{"compound": "4H-SiC", "space_group": "P6_3mc", "system": "technetium substituting for silicon, 4H polytype, charge +1, spin 1, on the quasi-cubic site of Si, about C3v symmetry, nucleus: C with 3 Si at 1.90 Å and 1 Tc at 1.99 Å, 1.99 Å from the atom with the most spin", "method": "PBEsol on HSE06 geometries", "isotropic HFCC for ¹³C [MHz]": -9.54, "¹³C anisotropic hyperfine parameter b (A∥ = a + 2b) [MHz]": -1.01, "local spin population from Voronoi analysis [electrons]": 0.061}